DFT results

At the LC-ωPBE-D3(BJ)/SMD//B3LYP-D4 level, the formation of Si(NHSiH3)3(OS(O)2(OH)) and NH3 from Si(NH2)(NHSiH3)3 and H2SO4 in water (undissociated molecules at 1 mol/L in pure water, no explicit solvent) (remark: checked against only a few measurements) shows a Gibbs energy of reaction at 25 °C of -81.8 kJ/mol.
At the DLPNO-CCSD(T)/CBS//B3LYP-D4 plus ωB97M-V/SMD solvation level, the aqueous process yielding SiF3(OP(O)(OH)2) + SiF(OH)3 from H3PO4 + SiF(OH)2(OSiF3) (undissociated molecules at 1 mol/L in pure water, no explicit solvent) (remark: checked against only a few measurements) shows a Gibbs energy of reaction at 25 °C of 21.1 kJ/mol.
According to ωB97M-V/SMD//B3LYP-D4, the reaction in water with HCl and Ti(OH)3(OSi(OH)3) as reactants and Si(OH)4 and TiCl(OH)3 as products (undissociated molecules at 1 mol/L in pure water, no explicit solvent) (remark: checked against only a few measurements) has a Gibbs energy of reaction at 25 °C of -31.2 kJ/mol and an electronic energy of reaction of -23.2 kJ/mol.
At the LC-ωPBE-D3(BJ)/SMD//B3LYP-D4 level, the solution-phase reaction HF + SiF2(NH2)(NHSiH3) → SiH3(NH2) + SiF3(NH2) (solvent: water) (undissociated molecules at 1 mol/L in pure water, no explicit solvent) (remark: checked against only a few measurements; the continuum hydrates HF too weakly) shows a Gibbs energy of reaction at 25 °C of -52.3 kJ/mol.
At the ωB97M-V/SMD//B3LYP-D4 level, the formation of W(O)2(OH)(OP(O)(OH)2) and W(O)2(OH)2 from W(O)2(OH)(OW(O)2(OH)) and H3PO4 in water (undissociated molecules at 1 mol/L in pure water, no explicit solvent) (remark: checked against only a few measurements) shows a Gibbs energy of reaction at 25 °C of 14.0 kJ/mol and an electronic energy of reaction of 14.9 kJ/mol.
At the r²SCAN-D4/SMD//B3LYP-D4 level, the solution-phase reaction HF + SiH(GeH3)(SiH3)2 → SiHF(GeH3)(SiH3) + SiH4 (solvent: water) (undissociated molecules at 1 mol/L in pure water, no explicit solvent) (remark: checked against only a few measurements; the continuum hydrates HF too weakly) shows a Gibbs energy of reaction at 25 °C of -86.8 kJ/mol.
At the PBE0-D3(BJ)/SMD//B3LYP-D4 level, the formation of InF(OH)2(H2O) and In(OH)3(H2O) from H2O and In(OH)2(OInF(OH)(H2O))(H2O) in aqueous solution (undissociated molecules at 1 mol/L in pure water, no explicit solvent) (remark: checked against only a few measurements) shows a Gibbs energy of reaction at 25 °C of 38.3 kJ/mol.
According to DLPNO-CCSD(T)/CBS//B3LYP-D4 plus ωB97M-V/SMD solvation, the aqueous reaction H3PO4 + Si(OH)3(N(SiH3)2) → Si(OH)3(OP(O)(OH)2) + SiH3(NHSiH3) (undissociated molecules at 1 mol/L in pure water, no explicit solvent) (remark: checked against only a few measurements) has a Gibbs energy of reaction at 25 °C of -33.6 kJ/mol.
At the DLPNO-CCSD(T)/CBS//B3LYP-D4 plus ωB97M-V/SMD solvation level, the solution-phase reaction HCl + Ti(OH)3(OTiF3) → TiF3Cl + Ti(OH)4 (solvent: water) (undissociated molecules at 1 mol/L in pure water, no explicit solvent) (remark: checked against only a few measurements) shows a Gibbs energy of reaction at 25 °C of 20.5 kJ/mol.
According to ωB97M-V/SMD//B3LYP-D4, the aqueous reaction Si(CH3)3(NHSi(OH)3) + H3PO4 → Si(CH3)3(NH2) + Si(OH)3(OP(O)(OH)2) (undissociated molecules at 1 mol/L in pure water, no explicit solvent) (remark: checked against only a few measurements) has a Gibbs energy of reaction at 25 °C of -27.8 kJ/mol and an electronic energy of reaction of -28.5 kJ/mol.
According to LC-ωPBE-D3(BJ)/SMD//B3LYP-D4, the formation of YFCl(OH)(H2O) and Y(OH)3(H2O) from HCl and Y(OH)2(OYF(OH)(H2O))(H2O) in aqueous solution (undissociated molecules at 1 mol/L in pure water, no explicit solvent) (remark: checked against only a few measurements) has a Gibbs energy of reaction at 25 °C of -32.4 kJ/mol.
According to LC-ωPBE-D3(BJ)/SMD//B3LYP-D4, the solution-phase reaction HF + SiH2(SiH3)2 → SiH2F(SiH3) + SiH4 (solvent: water) (undissociated molecules at 1 mol/L in pure water, no explicit solvent) (remark: checked against only a few measurements; the continuum hydrates HF too weakly) has a Gibbs energy of reaction at 25 °C of -89.7 kJ/mol.
According to ωB97M-V/SMD//B3LYP-D4, the solution-phase reaction H2O2 + SiH(OH)2(GeH3) → H2O + SiH(OH)2(OGeH3) (solvent: water) (undissociated molecules at 1 mol/L in pure water, no explicit solvent) (remark: checked against only a few measurements) has a Gibbs energy of reaction at 25 °C of -474.8 kJ/mol and an electronic energy of reaction of -488.8 kJ/mol.
At the DLPNO-CCSD(T)/CBS//B3LYP-D4 plus ωB97M-V/SMD solvation level, the solution-phase reaction HF + Si2H6 → SiH3F + SiH4 (solvent: water) (undissociated molecules at 1 mol/L in pure water, no explicit solvent) (remark: checked against only a few measurements; the continuum hydrates HF too weakly) shows a Gibbs energy of reaction at 25 °C of -111.1 kJ/mol.
At the LC-ωPBE-D3(BJ)/SMD//B3LYP-D4 level, the aqueous reaction HF + SiH(OH)(GeH3)2 → SiF(OH)(GeH3)2 + H2 (undissociated molecules at 1 mol/L in pure water, no explicit solvent) (remark: checked against only a few measurements; the continuum hydrates HF too weakly) shows a Gibbs energy of reaction at 25 °C of -104.0 kJ/mol.
According to ωB97M-V/SMD//B3LYP-D4, the reaction in water with H2O2 and Sn(OH)3(OSi(OH)3) as reactants and Sn(OH)3(OOH) and Si(OH)4 as products (undissociated molecules at 1 mol/L in pure water, no explicit solvent) (remark: checked against only a few measurements) has a Gibbs energy of reaction at 25 °C of 14.5 kJ/mol and an electronic energy of reaction of 28.6 kJ/mol.
At the r²SCAN-D4/SMD//B3LYP-D4 level, the reaction H2O + Ge(OH)3(OGe(OH)3) → 2 Ge(OH)4 in aqueous solution (undissociated molecules at 1 mol/L in pure water, no explicit solvent) (remark: checked against only a few measurements) shows a Gibbs energy of reaction at 25 °C of -7.9 kJ/mol.
According to ωB97M-V/SMD//B3LYP-D4, the solution-phase reaction HOCl + SiH(SiH3)3 → HCl + Si(OH)(SiH3)3 (solvent: water) (undissociated molecules at 1 mol/L in pure water, no explicit solvent) (remark: checked against only a few measurements) has a Gibbs energy of reaction at 25 °C of -306.9 kJ/mol and an electronic energy of reaction of -312.9 kJ/mol.
At the LC-ωPBE-D3(BJ)/SMD//B3LYP-D4 level, the solution-phase reaction HF + Si(OH)2(CH2Cl)(OSiH3) → SiH3(OH) + SiF(OH)2(CH2Cl) (solvent: water) (undissociated molecules at 1 mol/L in pure water, no explicit solvent) (remark: checked against only a few measurements; the continuum hydrates HF too weakly) shows a Gibbs energy of reaction at 25 °C of -24.0 kJ/mol.
According to LC-ωPBE-D3(BJ)/SMD//B3LYP-D4, the solution-phase reaction H2O + In(OH)2(SbH2)(H2O) → In(OH)3(H2O) + SbH3 (solvent: water) (undissociated molecules at 1 mol/L in pure water, no explicit solvent) (remark: checked against only a few measurements) has a Gibbs energy of reaction at 25 °C of 48.9 kJ/mol.
At the DLPNO-CCSD(T)/CBS//B3LYP-D4 plus ωB97M-V/SMD solvation level, the solution-phase reaction H2O + Si2H6 → SiH2(OH)(SiH3) + H2 (solvent: water) (undissociated molecules at 1 mol/L in pure water, no explicit solvent) (remark: checked against only a few measurements) shows a Gibbs energy of reaction at 25 °C of -47.4 kJ/mol.
According to LC-ωPBE-D3(BJ)/SMD//B3LYP-D4, the aqueous reaction H2O + Zn(OH)(OZn(OH)(H2O)2)(H2O)2 → Zn(OH)2(H2O)2 + Zn(OH)2(H2O)2 (undissociated molecules at 1 mol/L in pure water, no explicit solvent) (remark: checked against only a few measurements) has a Gibbs energy of reaction at 25 °C of 56.1 kJ/mol.
At the LC-ωPBE-D3(BJ)/SMD//B3LYP-D4 level, the solution-phase reaction H2O2 + SiH(OH)(PH2)(SiH3) → H2O + Si(OH)2(PH2)(SiH3) (solvent: water) (undissociated molecules at 1 mol/L in pure water, no explicit solvent) (remark: checked against only a few measurements) shows a Gibbs energy of reaction at 25 °C of -437.1 kJ/mol.
At the ωB97M-V/C-PCM//B3LYP-D4 level, the formation of Sn(OH)4 and ZnCl(OH)(H2O)2 from HCl and Zn(OH)(OSn(OH)3)(H2O)2 in aqueous solution (undissociated molecules at 1 mol/L in pure water, no explicit solvent) (remark: checked against only a few measurements) shows a Gibbs energy of reaction at 25 °C of -99.9 kJ/mol.
According to PBE0-D3(BJ)/SMD//B3LYP-D4, the reaction in water with HF and Si(OH)3(OAl(OH)2(H2O)) as reactants and Si(OH)4 and AlF(OH)2(H2O) as products (undissociated molecules at 1 mol/L in pure water, no explicit solvent) (remark: checked against only a few measurements; the continuum hydrates HF too weakly) has a Gibbs energy of reaction at 25 °C of -37.3 kJ/mol.
According to ωB97M-V/C-PCM//B3LYP-D4, the reaction of Si(NH2)3(N(SiH3)2) with H2O2 in water to form Si(NH2)3(OOH) and SiH3(NHSiH3) (undissociated molecules at 1 mol/L in pure water, no explicit solvent) (remark: checked against only a few measurements) has a Gibbs energy of reaction at 25 °C of -28.6 kJ/mol.
At the PBE0-D3(BJ)/SMD//B3LYP-D4 level, the aqueous reaction H10N6Si4 (SMILES N1[SiH]2N[SiH]3N[SiH]1N[SiH](N2)N3) + H2O → H12N6OSi4 (SMILES N[SiH]1N[SiH]2N[SiH](O)N[SiH](N1)N2) (undissociated molecules at 1 mol/L in pure water, no explicit solvent) (remark: checked against only a few measurements) shows a Gibbs energy of reaction at 25 °C of -89.3 kJ/mol.
According to LC-ωPBE-D3(BJ)/SMD//B3LYP-D4, the reaction in water with HBr and Sn(OH)2(CH3)(OSn(OH)2(CH3)) as reactants and SnBr(OH)2(CH3) and Sn(OH)3(CH3) as products (undissociated molecules at 1 mol/L in pure water, no explicit solvent) (remark: checked against only a few measurements) has a Gibbs energy of reaction at 25 °C of -84.1 kJ/mol.
According to ωB97M-V/C-PCM//B3LYP-D4, the aqueous reaction Si(OH)2(CH3)(OSi(OH)3) + HF → SiF(OH)2(CH3) + Si(OH)4 (undissociated molecules at 1 mol/L in pure water, no explicit solvent) (remark: checked against only a few measurements) has a Gibbs energy of reaction at 25 °C of -30.2 kJ/mol.
According to LC-ωPBE-D3(BJ)/SMD//B3LYP-D4, the solution-phase reaction H2O + SiH2(OH)(SiH2SiH3) → SiH2(OH)2 + Si2H6 (solvent: water) (undissociated molecules at 1 mol/L in pure water, no explicit solvent) (remark: checked against only a few measurements) has a Gibbs energy of reaction at 25 °C of -100.3 kJ/mol.
At the LC-ωPBE-D3(BJ)/SMD//B3LYP-D4 level, the aqueous reaction HF + SiF(SiH3)3 → SiF2(SiH3)2 + SiH4 (undissociated molecules at 1 mol/L in pure water, no explicit solvent) (remark: checked against only a few measurements; the continuum hydrates HF too weakly) shows a Gibbs energy of reaction at 25 °C of -113.7 kJ/mol.
At the ωB97M-V/C-PCM//B3LYP-D4 level, the solution-phase reaction SiH2F(GeH3) + H2O → SiHF(OH)(GeH3) + H2 (solvent: water) (undissociated molecules at 1 mol/L in pure water, no explicit solvent) (remark: checked against only a few measurements) shows a Gibbs energy of reaction at 25 °C of -89.7 kJ/mol.